Calculated properties

We ran the RPA on a reaction (on r²SCAN's orbitals) on MoSeS (P$\bar{3}$m1) and found that its energy released by reactive uptake of O$_2$ in the random-phase approximation is 3.77 eV per molecule.